* CrPt intermetallic in P4/mmm, No. 123: r2SCAN-L (remark: not the ground state; doubtful) magnetic moment 0.6 μB/atom